First-principles data

Task: estimate the ωB97M-V//r2SCAN+rVV10 result for the etch step (*CH2)2(*O)SiF + H(g) → (*CH2)(*O)SiF• + *CH3 (H• breaking the Si-C back bond, from the C side; CH2 in place of two of the site's O neighbours) on α-cristobalite SiO2(101) with 4.9 single silanols per nm² (1.63 nm² cell) (remark: r2SCAN+rVV10 missed its lab check on barriers; semilocal DFT tends to lower or remove radicals' barriers).
Answer: activation barrier (from the adsorbed state) 1.40 eV, transition-state energy (relative to the separated reactants) 1.44 eV and overall barrier (largest rise from any state to a later one) 1.44 eV

Task: estimate the r2SCAN+rVV10 result for the reaction O-H* + Hf(NMe2)4 → O-Hf(NMe2)3* + HNMe2 (first ligand exchange) on Si0.5Ge0.5(100), with OH on each dimer's Si and H on its Ge, on alternate sides of the row (1.22 nm² cell) (remark: this method missed its lab check on barriers; no saddle was found; one random arrangement of the alloy).
Answer: activation barrier (from the start of the path) 0.00 eV and overall barrier (largest rise from any state to a later one, desorption included) 0.94 eV

Task: estimate the optB88-vdW//r2SCAN+rVV10 result for the reaction HfCp(OMe)3 → Hf(C5H5)(OMe)2* + OMe* (opening one of the surface's Si-Si bonds; HfCp(OMe)3 = (cyclopentadienyl)trimethoxohafnium) on H-passivated Si(100)-2×1 with each dimer atom bonded to one H (1.18 nm² cell) (remark: r2SCAN+rVV10 missed its lab check on barriers; a lower path may exist).
Answer: activation barrier (from the adsorbed state) 2.09 eV and transition-state energy (relative to the separated reactants) 1.38 eV

Q: What does ωB97M-V//r2SCAN+rVV10 with a CCSD(T) cluster correction give for the reaction N-H* + SiH2I2 → N-SiH2I* + HI (first ligand exchange) on β-Si3N4(0001) surface with 6.0 NH2/nm² and 6.0 NH/nm² (1.50 nm² cell) (remark: r2SCAN+rVV10 missed its lab check on barriers)?
A: The activation barrier (from the adsorbed state) is 0.23 eV, the transition-state energy (relative to the separated reactants) is -0.42 eV, the reverse barrier (from the adsorbed products) is 0.57 eV and the overall barrier (largest rise from any state to a later one, desorption included) is 0.74 eV.